Calculated properties

V$_{6}$MnIn (space group #200), Zn at the Mn position ($\mathrm{Zn_{Mn}}$), sublattice concentration 1/4
functional: SOGGA11
remark: doubtful: it includes the strain energy of another functional's geometry
substitution energy: 0.25 eV

La$_{7}$In (space group #225), Pb at the In position ($\mathrm{Pb_{In}}$), sublattice concentration 1/4
functional: r2SCAN meta-GGA
substitution energy: -0.30 eV

palmierite-type Ba$_{3}$V$_{2}$O$_{8}$, H at the O position ($\mathrm{H_{O}}$) (5-fold site), sublattice concentration 1/16
functional: r2SCAN meta-GGA
substitution energy: 4.88 eV

KSe (space group #189), Cs at the K position ($\mathrm{Cs_{K}}$) (site 1 of 2), sublattice concentration 1/18
functional: DFT (PBEsol)
substitution energy: 0.08 eV